DFT results

BaIrIn₂ (112̄0) (R3m, no. 160), 7.0 Å thick by HSEsol => electron work function 2.69 eV